{"compound": "SrZrO3 (perovskite, 8 f.u.) with Ta-for-Zr substitution (×2) and Sr vacancy (×1)", "system": "lowest-energy configuration found, zero stress, space group P1, pseudocubic axes with a ≤ b ≤ c", "method": "PBEsol on r2SCAN+rVV10 geometries", "remark": "not checked against measurements", "⟨Z*_aa⟩ of Sr [e]": 2.46, "mean Born effective charge Z*_bb of Sr [e]": 2.50, "mean Z*_cc(Sr) [e]": 2.52, "⟨Z*_aa⟩ of Zr [e]": 6.14, "mean Born effective charge Z*_bb of Zr [e]": 6.05, "mean Z*_cc(Zr) [e]": 6.23}